When Y2RuNiZn [Imm2] (ε_biax = +2% in the (001) plane, all other strains zero) is calculated with MACE-MPA-0 (machine-learned potential) (remark: without LO-TO splitting), the highest Γ-point phonon frequency is 173 cm-1.

When IBr [P2_1/c] (2 GPa) is calculated with rVV10 (remark: without LO-TO splitting), the highest Γ-point phonon frequency is 201 cm-1.

When ordered Na0.5Li0.5BeSb [P-3m1] (under uniaxial strain of +1.2% in the [11-20] direction) is calculated with HSE06 (remark: without LO-TO splitting), the highest Γ-point phonon frequency is 497 cm-1.

We ran PBEsol on TaRhPt [Imm2] (remark: without LO-TO splitting) and found that its highest Γ-point phonon frequency is 193 cm-1.